In-Ga-Zn oxide (amorphous, 3:1:1 metal atomic ratio), O atom (bonded to 3 In and 1 Ga at 1.89 to 2.29 Å), defect-free, quenched sample 6 / HSE06 on r2SCAN geometries (remark: such values missed their lab check; a learned potential made the glass; the sign means little, as η is near 1) / ¹⁷O C_Q: -2.33 MHz
(101) surface of α-cristobalite SiO<sub>2</sub> with 4.9 Q³ silanols/nm², band of the symmetric C-H stretch of CH3 bonded to O (2 modes per cell) at the reacting site after the step O-Hf(OMe)3* + H2O → O-Hf(OH)(OMe)2* + MeOH (earlier: Hf(OMe)4 monomer binds at O-H and loses OMe as MeOH), 1.6 nm² cell / rev-vdW-DF2 (remark: such values missed their lab check in r2SCAN+rVV10; the product may have lower forms) / intensity-weighted harmonic frequency ΣI_iω_i/ΣI_i: 2908 cm^-1
In-Ga-Zn oxide (amorphous, 2:1:1 metal atomic ratio), In atom (with a share of the trapped electrons; neighbours O at 2.07, 2.12, 2.17, 2.22 and 2.46 Å; nearest metal In at 2.82 Å; 2.6 Å from the defect) at an O vacancy (charge 0; the missing O was bonded to 2 In, 1 Ga and 1 Zn; nearest metals Ga at 2.2 Å, Zn at 2.2 Å, In at 2.3 Å, In at 2.6 Å and In at 3.0 Å) / r2SCAN ΔSCF (remark: not checked against measurements; a learned potential made the glass; includes a lasting rearrangement of the glass) / ΔBE(In 3d) relative to the In mean in the defect-free film: -0.44 eV
rhombohedrally stacked bilayer WSi<sub>2</sub>N<sub>4</sub> (AbBcBbA–BcCaCcB), under a vertical pressure of 1 GPa, sites lettered from the bottom, anions in capitals / rev-vdW-DF2 (remark: not checked against measurements) / interlayer distance between facing atomic planes: 2.905 angstrom / out-of-plane potential difference (top minus bottom, in vacuum): 172.9 mV / in-plane rigid-layer mode frequency: 16.9 cm^-1 / rigid-layer LBM frequency: 31.9 cm^-1 / site-averaged interlayer electrostatic potential difference φ<sub>upper</sub> − φ<sub>lower</sub>: 168.9 mV
first transition state in the aqueous cleavage of the Si-N bond of Si(NH2)(OH)2-NHSiH3 (a cluster model of silicon nitride) by two HF, 3 further explicit waters, etchant at 1 mol/L, its parts already together, associative path; at this point: Si-F forms and H transfer / ωB97M-V/SMD//B3LYP-D4 / Wiberg bond index of the Si–N bond to the leaving group: 0.81 / q<sub>IAO</sub>(central Si): 1.86 e / charge of the departing N atom in the intrinsic atomic orbital basis: -1.20 e / Wiberg bond index (WBI) for the incipient Si–F bond: 0.13
near-interface O vacancy complexed with 2 H atoms at Al<sub>2</sub>O<sub>3</sub>/GaN(0001), 2.7 Å into the amorphous Al2O3 from interface 1, the Ga face, (0001), of GaN against Al2O3 / HSE06 (remark: one site in one model; the passivant doesn't stay bonded at the defect; the defect moves or rebonds away from this site) / net spin magnetic moment in charge state +3: 1 Bohr magnetons / largest atomic Hirshfeld spin population, on Ga, charge state +3: 0.34 Bohr magnetons
bare Mo(110), C atom (bonded to H, O and 2 C; one of 4 alike) of intact adsorbed Ti(OiPr)4, coverage 0.65 per nm² / r2SCAN ΔSCF on r2SCAN+rVV10 geometries (remark: its lab check passed, but had no case like this) / binding energy of the C 1s photoemission line (zero at the Fermi level, calibrated using one measured line): 286.73 eV
incorporated water (one molecule, as H2O or two hydroxyls) in amorphous In-Ga-Zn-O with [In]:[Ga]:[Zn] = 1:1:2, Fermi level at the conduction band minimum, against water vapour / DD-PBE0 (remark: a learned potential made the glass; not checked against measurements, and a related check on crystals missed; without dispersion) / formation-energy standard deviation over sites beside voids, charge 0, dissociated as 2 OH: 0.36 eV
amorphous InGaZnO<sub>4</sub> surface model (OH coverage = 6.9 nm⁻²), band of the O-H stretch of OH bonded to Ga and Mo (one mode per cell) at the reacting site before the step O-H* + O-MoO2Cl* → (O)2MoO2* + HCl (earlier: MoO2Cl2 binds at O-H and loses Cl as HCl), 1.2 nm² cell / PBEsol (remark: one small patch, and a learned potential made the glass) / average length of the stretching bonds: 0.972 angstrom
Ga<sub>2</sub>O<sub>3</sub>(010) (β phase, clean surface), band of the antisymmetric Si-C stretch of CH3 bonded to Si (mixed with the rock of CH3 bonded to Si; one mode per cell) at the reacting site after the step SiMe3(NMe2) → SiMe3* + NMe2*, 1.4 nm² cell / rev-vdW-DF2 (remark: not checked against measurements; the product may have lower forms) / IR band intensity per simulation cell (electric field along the surface normal): 0.1 km/mol
cubic BAs in F-43m, interstitial Ti, charge +1, 3 unpaired electrons, no free-carrier scattering / PBEsol (partly with r2SCAN force constants) + T-matrix and Boltzmann transport (remark: the same calculation in r2SCAN missed its lab check on dopants that give free carriers; leaves out scattering by the defect's spin or reorientation) / 300 K lattice thermal conductivity at a defect density of 1E17 cm-3: 1210 W/(m·K) / lattice component of the thermal conductivity at 300 K with 1 × 10¹⁸ defects per cm³: 956 W/(m·K) / κ<sub>L</sub> at 300 K with 1 × 10¹⁹ defects/cm³: 394 W/(m·K) / lattice thermal conductivity (LTC) with 1 × 10^20 defects/cm^3 at T = 300 K: 132 W/(m·K) / k<sub>L</sub> (300 K, defect conc. 1e21 cm⁻³): 55.8 W/(m·K)
AlN (aluminium nitride), O on the N site adjacent to Hf on the Al site, charge +1, spin 1/2, about C1 symmetry, nucleus: N with 4 Al at 1.88 to 1.90 Å, 3.61 Å from the atom with the most spin / r2SCAN on HSE06 geometries (remark: the sign means little, as η is near 1) / ¹⁴N nuclear quadrupole coupling constant: -0.22 MHz
the gas-phase dissociative ionization e⁻ + Si(NEtMe)(OMe)2 → Si(OMe)2⁺ + NEtMe + 2 e⁻ / CCSD(T)//ωB97X-D3(BJ) (remark: not checked against measurements) / thermochemical threshold E<sub>th</sub>(0 K): 10.54 eV
a shorted capacitor of wurtzite Al0.67Sc0.33N (0001) between Mo(110) electrodes, 8 cation planes thick, ordered alloy with zigzag chains of the rarer cation, bcc Mo strained to fit the film, abrupt single-domain model, with Al in place of the metal of the electrode's first plane at its top interface, polarized toward the top interface, at the interface that the polarization points away from / r2SCAN+rVV10 (remark: not checked against measurements; an electrode reconstructed) / areal density of Sc(film)–Mo(electrode) contacts: 15.7 per nm² / closest Sc(film)···Mo(electrode) contact: 2.75 angstrom / mean contact distance d(Sc_film–Mo_electrode): 3.28 angstrom
Ni<sub>3</sub>Si (trinickel silicide) in Pm-3m, Ga at an interstitial site / RPBE on r2SCAN geometries (remark: not checked against measurements; it pushes an atom of Si off its site) / E<sub>sol</sub>(Ga) vs. bulk Ga: 3.02 eV
HI adsorbed on Ir(111) precovered with 1.9 (Cp) per nm², 1.61 nm² cell / optB88-vdW//rev-vdW-DF2 (remark: the same calculation in rev-vdW-DF2 missed its lab check on clean surfaces; the layer rearranges into a lower form than its reference; an adsorbed state may be short-lived; the clean surface was searched harder than the layer; the clean surface's cell may differ in width; it binds differently on the clean surface) / adsorption energy penalty vs. the clean surface (positive = weaker binding): 0.16 eV
diamond-cubic Ge in Fd-3m, Co on Ge's site, at the measured lattice, charge -2, spin 3/2, about Td symmetry, nucleus: Ge with 4 Ge at 2.44 to 2.46 Å, 10.11 Å from the atom with the most spin, mean of 12 alike / r2SCAN on HSE06 geometries / atomic spin population (Voronoi partitioning): 0.006 electrons
interstitial Cl near the a-Al<sub>2</sub>O<sub>3</sub>/a-InGaZnO<sub>4</sub> interface, 0.9 Å into the amorphous InGaZnO4 from interface 1, bonded to 1 Ga + 1 Zn at charge +1, bonded to 1 Ga + 1 Zn at charge -1 / HISS (remark: one site in one model; includes a wider rearrangement of the stack; involves a charge at which the stack's own anions bond to each other; the defect moves or rebonds away from this site; not converged with the cell's size; the same calculation in HSE06 missed its lab check) / (+1/-1) charge transition level above the VBM of amorphous InGaZnO<sub>4</sub>: 1.52 eV
aqueous [Sc(NH2O)(H2O)5]²⁺, distorted pentagonal bipyramidal, singlet, ligand bound by 1 O on N and 1 amine N; ligand, in any protonation state: hydroxylamine / B3LYP-D4/C-PCM with no outer waters / bond length r(O-H) at the H bearing the most positive charge: 0.971 angstrom / zero-point energy (ZPE): 398.8 kJ/mol / Sc coordination number: 7
In-Ga-Zn oxide (amorphous, 5:1:3 metal atomic ratio), O atom (bonded to 2 In and 2 Zn; to 2 In and 1 Zn without the defect; 2.61 Å from the defect) at interstitial H (charge -1; as H on metal; nearest metals Zn at 1.7 Å, Zn at 1.9 Å, In at 2.3 Å, Ga at 2.4 Å and Zn at 3.1 Å) / LAK on r2SCAN geometries (remark: such values missed their lab check; a learned potential made the glass; usually not the lowest form at this charge) / ¹⁷O C_Q: 3.62 MHz
ZrSiO4 in I41/amd, La on Zr's site next to a vacancy of O, charge 0, spin 1/2, about Cs symmetry, nucleus: O with 1 Si at 1.61 Å and 2 Zr at 2.22 to 2.26 Å, 1.61 Å from the atom with the most spin / r2SCAN on HSE06 geometries (remark: this charge is never the stable one) / ¹⁷O C<sub>Q</sub>: 3.26 MHz / atomic spin population (Voronoi partitioning): 0.088 electrons
gaseous WO2(NEt2)2, name: bis(diethylamido)dioxotungsten / ωB97M-V//ωB97X-D3(BJ) / W 5d AO contribution to the excess-electron MO (optimized anion): 62 % / O 2p AO contribution to the excess-electron MO (optimized anion): 11 % / N 2p AO contribution to the excess-electron MO (optimized anion): 11 % / W 6s AO contribution to the excess-electron MO (optimized anion): 6 % / r<sub>rms</sub> (added-electron orbital, anion at its optimized geometry): 1.7 angstrom
bare, unpassivated (0001) surface of the α polymorph of Al<sub>2</sub>O<sub>3</sub>, I atom (bonded to Ti, and to Al of the surface; I-Ti 2.88 Å, I-surface Al 2.61 Å) of intact adsorbed TiI4, coverage 0.73 per nm² / PBEsol ΔSCF on r2SCAN+rVV10 geometries (remark: not checked against measurements; partly dissociated, with a bond stretched by over 18%; at best metastable, as a reacted form is lower) / core-level I 3d5/2 binding-energy shift (relative to I bonded to Ti in gaseous titanium tetraiodide): -1.03 eV
single Re atom on free-standing monolayer 1H-WS<sub>2</sub> with a V_WS3 vacancy complex (one W and three neighbouring S, cut from the upper face) / rev-vdW-DF2 on r2SCAN+rVV10 geometries (remark: the same calculation in r2SCAN+rVV10 missed its lab check) / E<sub>sheet</sub> + E<sub>free</sub> atom − E<sub>sheet</sub>+atom at the most stable site: 8.74 eV / energy relative to an adatom on the pristine sheet at its deepest site: -7.39 eV